DFT results

MgBi2TiO6 [#146], +0.8% biaxial strain parallel to (0001) by DFT (LDA) → (0001) out-of-plane strain -0.588 %
In2B5AlN8 [P3m1], -2% biaxial strain in the (0001) plane by DFT-PBE → (0001) out-of-plane strain 0.762 %